| Compound | Space group | Case | Method | Remark | Result |
|---|---|---|---|---|---|
| (001) TiHf3N2 surface | Amm2 | - | RPBE | on the Ti side of (001), next to Hf and Ti | activation barrier Ea for N2(ads) dissociation calculated with the RPBE functional 0.88 eV; E_ads(dissociated N2, adjacent fragments, RPBE) -3.73 eV |
| (10-10) Hf2SiC surface | P63/mmc | - | RPBE | on (10−10), nearest to C and Si | activation barrier Ea for N2(ads) dissociation calculated with the RPBE functional 1.51 eV; activation barrier Ea for dissociating gaseous N2 on the surface, calculated with the RPBE functional 0.94 eV; E_ads(dissociated N2, adjacent fragments, RPBE) -1.06 eV; RPBE transition-state energy for N2 dissociation 0.938 eV |
| DyMgAg | P-62m | (11-21) surface | RPBE | on the MgAg side of (11−21), next to Ag, Dy and Mg | activation barrier Ea for N2(ads) dissociation calculated with the RPBE functional 0.30 eV; E_ads(dissociated N2, adjacent fragments, RPBE) -2.20 eV |
| Ru4Ir3 | P63/m | (0001) surface | RPBE | on (0001), next to Ir and Ru | activation barrier Ea for N2(ads) dissociation calculated with the RPBE functional 2.03 eV; activation barrier Ea for dissociating gaseous N2 on the surface, calculated with the RPBE functional 1.76 eV; E_ads(dissociated N2, adjacent fragments, RPBE) 0.86 eV; RPBE transition-state energy for N2 dissociation 1.764 eV |
| (110) Pd2B surface | Pnnm | - | RPBE | on (110), next to B and Pd | activation barrier Ea for N2(ads) dissociation calculated with the RPBE functional 3.30 eV; activation barrier Ea for dissociating gaseous N2 on the surface, calculated with the RPBE functional 3.15 eV; E_ads(dissociated N2, adjacent fragments, RPBE) 2.54 eV; RPBE transition-state energy for N2 dissociation 3.153 eV |
| (010) ZnCa surface | Cmcm | - | RPBE | on (010), next to Ca and Zn | activation barrier Ea for N2(ads) dissociation calculated with the RPBE functional 1.45 eV; activation barrier Ea for dissociating gaseous N2 on the surface, calculated with the RPBE functional 1.31 eV; E_ads(dissociated N2, adjacent fragments, RPBE) -0.64 eV; RPBE transition-state energy for N2 dissociation 1.315 eV |
| (001) NbHf4N4 surface | I4/m | - | RPBE | on (001), next to Hf and Nb | activation barrier Ea for N2(ads) dissociation calculated with the RPBE functional 0.47 eV; E_ads(dissociated N2, adjacent fragments, RPBE) -1.31 eV |
| (150) ZnHf2N surface | Cmcm | - | RPBE | on (150), next to Hf and Zn | activation barrier Ea for N2(ads) dissociation calculated with the RPBE functional 0.59 eV; E_ads(dissociated N2, adjacent fragments, RPBE) -1.38 eV |
| Ti3Si2 | P4/mbm | (001) surface | RPBE | on the Ti side of (001), next to Ti | activation barrier Ea for N2(ads) dissociation calculated with the RPBE functional 0.20 eV; E_ads(dissociated N2, adjacent fragments, RPBE) -5.28 eV |
| (010) Sn4Rh5Ba2 surface | Fmmm | - | RPBE | on (010), next to Ba, Rh and Sn | activation barrier Ea for N2(ads) dissociation calculated with the RPBE functional 4.59 eV; activation barrier Ea for dissociating gaseous N2 on the surface, calculated with the RPBE functional 3.43 eV; E_ads(dissociated N2, adjacent fragments, RPBE) 2.37 eV; RPBE transition-state energy for N2 dissociation 3.425 eV |
| GaHf3N2 | P63/mmc | (0001) surface | RPBE | on the Hf side of (0001), next to Hf | activation barrier Ea for N2(ads) dissociation calculated with the RPBE functional 0.49 eV; E_ads(dissociated N2, adjacent fragments, RPBE) -5.87 eV |
| Zr2InC MAX phase | P63/mmc | (0001) surface | RPBE | on the Zr side of (0001), next to Zr | activation barrier Ea for N2(ads) dissociation calculated with the RPBE functional 0.98 eV; E_ads(dissociated N2, adjacent fragments, RPBE) -1.90 eV; RPBE transition-state energy for N2 dissociation -1.109 eV |
| (31-3) Ir7Ru5 surface | Cm | - | RPBE | on the second side of (31−3), next to Ru | activation barrier Ea for N2(ads) dissociation calculated with the RPBE functional 1.70 eV; activation barrier Ea for dissociating gaseous N2 on the surface, calculated with the RPBE functional 1.27 eV; E_ads(dissociated N2, adjacent fragments, RPBE) 0.27 eV; RPBE transition-state energy for N2 dissociation 1.273 eV |
| (001) Al5Fe9La6 surface | I4/mcm | - | RPBE | on (001), next to La | activation barrier Ea for N2(ads) dissociation calculated with the RPBE functional 1.13 eV |
| (110) Al4Co5Mn surface | P4/mmm | - | RPBE | on (110), next to Co and Mn | activation barrier Ea for N2(ads) dissociation calculated with the RPBE functional 1.55 eV; activation barrier Ea for dissociating gaseous N2 on the surface, calculated with the RPBE functional 1.02 eV; RPBE transition-state energy for N2 dissociation 1.023 eV |
| (11-21) C40 TaGe2 surface | - | - | RPBE | on (11−21), next to Ge and Ta | activation barrier Ea for N2(ads) dissociation calculated with the RPBE functional 1.75 eV; activation barrier Ea for dissociating gaseous N2 on the surface, calculated with the RPBE functional 1.07 eV; E_ads(dissociated N2, adjacent fragments, RPBE) -0.84 eV; RPBE transition-state energy for N2 dissociation 1.072 eV |